According to r²SCAN, Hf$_7$B$_4$C$_4$ (space group Immm, no. 71) has a number of electrons in occupied 5d states per Hf atom of 2.8, a number of electrons in occupied 2p states per B atom of 2.5, a number of electrons in occupied 2p states per C atom of 3.4 and an occupied C 2p band center relative to the Fermi level of -3.21 eV.
At the r²SCAN level, CsH$_2$BrF$_8$ (space group C2/m, no. 12) shows a number of electrons in occupied 2p states per F atom of 5.5 and a fluorine 2p band centre (filled states only, valence band top at zero) of -2.83 eV.
According to r2SCAN+rVV10, Ag$_6$NbCl$_{12}$ (space group R$\bar{3}$, no. 148) has a number of electrons in occupied 4d states per Ag atom of 9.8, an occupied Ag 4d band center relative to the Fermi level of -2.20 eV, a number of electrons in occupied 4d states per Nb atom of 3.5, a number of electrons in occupied 3p states per Cl atom of 5.4 and an occupied Cl 3p band center relative to the Fermi level of -3.04 eV.
At the r²SCAN level, Pd6InO8 (space group Fm-3m) shows a number of electrons in occupied 2p states per O atom of 4.9 and an occupied O 2p band center relative to the Fermi level of -4.20 eV.
At the r2SCAN+U level, Na$_2$BaU$_2$O$_7$ (space group I4/mmm, no. 139) shows a number of electrons in occupied 2p states per O atom of 4.8 and an oxygen 2p band centre (filled states only, valence band top at zero) of -2.81 eV.
According to r²SCAN, ZnInSn$_2$ (space group P4/mmm, no. 123) has a number of electrons in occupied 3d states per Zn atom of 10, an occupied Zn 3d band center relative to the Fermi level of -7.61 eV, a number of electrons in occupied 5s states per In atom of 1.5, an occupied In 5s band center relative to the Fermi level of -4.31 eV, a number of electrons in occupied 5p states per In atom of 1.6 and an occupied In 5p band center relative to the Fermi level of -4.16 eV.
According to r2SCAN+rVV10, Ba$_8$Pt$_3$As (space group R$\bar{3}$m, no. 166) has a number of electrons in occupied 5p states per Ba atom of 6.0, an occupied Ba 5p band center relative to the Fermi level of -14.23 eV, a number of electrons in occupied 5d states per Pt atom of 9.5, an occupied Pt 5d band center relative to the Fermi level of -3.04 eV, a number of electrons in occupied 4s states per As atom of 1.8 and an occupied As 4s band center relative to the Fermi level of -9.76 eV.
At the r²SCAN level, Rb2ZnCl2F2 (space group I4/mmm) shows a number of electrons in occupied 2p states per F atom of 5.8 and a fluorine 2p band centre (filled states only, valence band top at zero) of -1.78 eV.
At the r2SCAN+rVV10 level, C$_{12}$H$_{17}$NO$_4$ (space group P$\bar{1}$, no. 2) shows a number of electrons in occupied 2p states per N atom of 1.9 and a nitrogen 2p band centre (filled states only, valence band top at zero) of -7.82 eV.
According to r²SCAN, Ru$_2$FeGa (space group P4/mmm, no. 123) has a number of electrons in occupied 4d states per Ru atom of 7.4, an occupied Ru 4d band center relative to the Fermi level of -2.43 eV, a number of electrons in occupied 3d states per Fe atom of 6.4, an occupied Fe 3d band center relative to the Fermi level of -3.38 eV, a number of electrons in occupied 4s states per Ga atom of 1.0 and an occupied Ga 4s band center relative to the Fermi level of -7.51 eV.
According to r²SCAN, Ba$_4$Pt$_3$Ga (space group Pmm2, no. 25) has a number of electrons in occupied 4p states per Ga atom of 2.7 and an occupied Ga 4p band center relative to the Fermi level of -1.93 eV.
According to r²SCAN, Mg$_2$FeRuGe$_2$ (space group Ibam, no. 72) has a number of electrons in occupied 3d states per Fe atom of 6.8, an occupied Fe 3d band center relative to the Fermi level of -2.79 eV, a number of electrons in occupied 4d states per Ru atom of 7.6, an occupied Ru 4d band center relative to the Fermi level of -2.60 eV, a number of electrons in occupied 4s states per Ge atom of 1.6 and an occupied Ge 4s band center relative to the Fermi level of -9.21 eV.
At the r²SCAN level, LaNd$_5$N$_6$ (space group C2/m, no. 12) shows a number of electrons in occupied 5d states per La atom of 1.5, a lanthanum 5d band centre (filled states only, valence band top at zero) of -1.62 eV, a number of electrons in occupied 4f states per La atom of 0.2, a lanthanum 4f band centre (filled states only, valence band top at zero) of -1.16 eV, a number of electrons in occupied 5d states per Nd atom of 1.6 and a neodymium 5d band centre (filled states only, valence band top at zero) of -1.64 eV.
At the r²SCAN level, LaMg$_2$PtSn (space group I4mm, no. 107) shows a number of electrons in occupied 5d states per La atom of 2.1, an occupied La 5d band center relative to the Fermi level of -2.10 eV, a number of electrons in occupied 4f states per La atom of 0.2, an occupied La 4f band center relative to the Fermi level of -1.46 eV, a number of electrons in occupied 5d states per Pt atom of 9.3 and an occupied Pt 5d band center relative to the Fermi level of -3.09 eV.
According to r²SCAN, SrPdIn$_2$Si (space group I4mm, no. 107) has a number of electrons in occupied 4d states per Pd atom of 9.4, an occupied Pd 4d band center relative to the Fermi level of -3.28 eV, a number of electrons in occupied 5s states per In atom of 1.2, an occupied In 5s band center relative to the Fermi level of -5.67 eV, a number of electrons in occupied 5p states per In atom of 2.1 and an occupied In 5p band center relative to the Fermi level of -3.33 eV.
At the r2SCAN+rVV10 level, C$_3$H$_6$MnN$_4$O$_4$ (space group Pca2$_1$, no. 29) shows a number of electrons in occupied 2p states per N atom of 3.1, a nitrogen 2p band centre (filled states only, valence band top at zero) of -5.14 eV, a number of electrons in occupied 1s states per H atom of 0.5 and a hydrogen 1s band centre (filled states only, valence band top at zero) of -7.70 eV.